With HSE06 on r2SCAN geometries, we obtain for an In atom (bonded to 6 O; 3.43 Å from the defect) at interstitial H (charge +1; as a hydroxyl; nearest metals Ga at 2.3 Å, Zn at 2.6 Å, In at 2.8 Å, In at 2.9 Å and In at 3.0 Å) in amorphous InGaZnO4 (a-InGaZnO4) (remark: such values missed their lab check, which had only other elements; a learned potential made the glass; includes a lasting rearrangement of the glass) a quadrupole coupling C_Q of ¹¹⁵In of 141 MHz.